Simulation summary

formula	system	theory	remark	result
one added water molecule (whole or as two hydroxyls) in amorphous In-Zn oxide (In:Zn = 1:1)	charge 0, as two hydroxyls, with O bonded to Zn at 1.99 Å, Zn at 2.12 Å, Zn at 2.47 Å, and O bonded to Zn at 2.02 Å, In at 2.22 Å, Zn at 2.36 Å	r²SCAN	a learned potential made the glass	highest harmonic wavenumber of the defect's atoms, with the host held 3744 cm-1; mean Bader charge of that O -1.29 e
O-site N dopant in amorphous InGaZnO (In/Ga/Zn = 2/1/2)	charge -1, as a nitride ion, with N bonded to Ga at 1.93 Å, Zn at 1.95 Å, In at 2.15 Å, In at 2.17 Å	r²SCAN	a learned potential made the glass	highest harmonic wavenumber of the defect's atoms, with the host held 675 cm-1; Bader charge of that N -1.58 e